Calculated properties

Crystal; System; Theory; Remark; Result
amorphous multicomponent oxide with In, Ga and Zn cations in a mole ratio of 1:1:2; "O atom (bonded to 1 Ga and 2 Zn; 2.60 Å from the defect) at an O vacancy holding two H (charge 0; as two H on metals; the missing O was bonded to 2 In and 2 Zn; nearest metals Zn at 1.8 Å, In at 2.2 Å, In at 2.4 Å, Zn at 3.0 Å and Ga at 3.4 Å)"; LAK on r2SCAN geometries; "such values missed their lab check; a learned potential made the glass; the sign means little, as η is near 1"; ¹⁷O C_Q -3.29 MHz
amorphous InGaZnO4 (a-InGaZnO4); "O atom (bonded to 1 In, 1 Ga and 2 Zn; 3.46 Å from the defect) at an O vacancy (charge 0; the missing O was bonded to 1 In, 1 Ga and 1 Zn; nearest metals In at 1.4 Å, Ga at 1.6 Å, Zn at 2.3 Å, Zn at 2.8 Å and Zn at 3.0 Å)"; DFT (r2SCAN); "such values missed their lab check; a learned potential made the glass"; "¹⁷O C_Q 2.18 MHz; EFG tensor asymmetry 0.78"